DFT results

PBE gives Cd_Ga (site 1 of 2) in Ga2Al3As4Sb (Cm) (1 in 6) (remark: doubtful) an energy of substitution of 0.81 eV.